Simulation summary

* rutile germania, C substituting for O (C_{O}), charge -1, 1 unpaired electron, no free-carrier scattering, 1e20 defects/cm³, averaged over directions: PBEsol (partly with r2SCAN force constants) + T-matrix and Boltzmann transport (remark: the same calculation in r2SCAN missed its lab check on dopants that give free carriers; the defect's scattering is probably a little low; leaves out scattering by the defect's spin or reorientation) suppression of the phonon thermal conductivity at 300 K 8.8 %, Δ(1/κ) at 300 K 2.1 m K/kW
* indium gallium zinc oxide (#160), Pb substituting for Zn (Pb_{Zn}), ordered model, charge +2, no free-carrier scattering, 1e20 defects/cm³, averaged over directions: PBEsol (partly with r2SCAN force constants) + T-matrix and Boltzmann transport (remark: the same calculation in r2SCAN missed its lab check on dopants that give free carriers; the defect's scattering is probably a little low; the real, disordered material conducts heat much less well; probably a little high, from the phonon mesh) suppression of the phonon thermal conductivity at 300 K 31 %, Δ(1/κ) at 300 K 19 m K/kW
* 3C-SiC (F-43m), Cr on C's site, charge +2, 2 unpaired electrons, Cr relaxed off the site, like an interstitial beside a vacancy, no free-carrier scattering, 1e20 defects/cm³: r2SCAN + T-matrix and Boltzmann transport (remark: this method missed its lab check on dopants that give free carriers; the defect's scattering is probably a little low; leaves out scattering by the defect's spin or reorientation; may not be converged in the phonon mesh; rough, as a distortion around the defect is nearly unstable; the force constants are rough) suppression of the phonon thermal conductivity at 300 K 72 %, Δ(1/κ) at 300 K 5.1 m K/kW
* β-silicon nitride, Zn substituting for Si (Zn_{Si}), neutral, 2 unpaired electrons, 1e20 defects/cm³, averaged over directions: PBEsol (partly with r2SCAN force constants) + T-matrix and Boltzmann transport (remark: the same calculation in r2SCAN missed its lab check; leaves out scattering by the defect's spin or reorientation; may not be converged in the phonon mesh; this method makes the pure crystal's conductivity far too high; a defect's relative effect may be much too large; the force constants are rough; sensitive to a small gap between the defect's levels) suppression of the phonon thermal conductivity at 300 K 67 %
* monoclinic hafnia, Co substituting for Hf (Co_{Hf}), charge -2, 3 unpaired electrons, no free-carrier scattering, 1e20 defects/cm³, averaged over directions: HSE06 (partly with r2SCAN force constants) + T-matrix and Boltzmann transport (remark: the same calculation in r2SCAN missed its lab check on dopants that give free carriers; the defect's scattering is probably a little low; leaves out scattering by the defect's spin or reorientation; the host's anharmonic force constants fit less well than usual) suppression of the phonon thermal conductivity at 300 K 14 %, Δ(1/κ) at 300 K 12 m K/kW
* zinc-blende GaAs (F-43m), interstitial Ti, charge +1, 3 unpaired electrons, no free-carrier scattering, 1e20 defects/cm³: PBEsol (partly with r2SCAN force constants) + T-matrix and Boltzmann transport (remark: the same calculation in r2SCAN missed its lab check on dopants that give free carriers; the defect's scattering is probably a little low; leaves out scattering by the defect's spin or reorientation) suppression of the phonon thermal conductivity at 300 K 33 %, Δ(1/κ) at 300 K 13 m K/kW